DFT results

1. Cu2GaBS4 (space group I-42m): r2SCAN meta-GGA calculated density 4.30 g/cm3, cohesive energy 4.12 eV/atom
2. NaSr2GdTe4 (space group I4/mmm): r2SCAN+rVV10 calculated density 5.22 g/cm3, decomposition energy ΔEd (compound minus competing phases) 41 meV atom⁻¹, cohesive energy 4.17 eV/atom
3. Ba4CaTl2Sb (space group No. 140): r2SCAN+rVV10 calculated density 5.82 g/cm3, cohesive energy 3.02 eV/atom, density of states at the Fermi level 0.266 per eV per atom
4. Gd4ZnAl (space group I422): GGA-PBE calculated density 7.14 g/cm3, decomposition energy ΔEd (compound minus competing phases) 60 meV atom⁻¹, cohesive energy 3.42 eV/atom, density of states at the Fermi level 1.38 per eV per atom
5. La3W2N7 (space group No. 42): r2SCAN meta-GGA calculated density 8.75 g/cm3, cohesive energy 6.40 eV/atom
6. Cd(NH2)I (space group No. 25): r2SCAN+rVV10 calculated density 4.66 g/cm3, cohesive energy 2.86 eV/atom
7. CrSeBr (space group No. 109): GGA-PBE calculated density 4.86 g/cm3, decomposition energy ΔEd (compound minus competing phases) 17 meV atom⁻¹, cohesive energy 3.35 eV/atom
8. ordered Hf0.5Ti0.5F3 (space group No. 225): r2SCAN meta-GGA calculated density 4.09 g/cm3, decomposition energy ΔEd (compound minus competing phases) 47 meV atom⁻¹, cohesive energy 5.76 eV/atom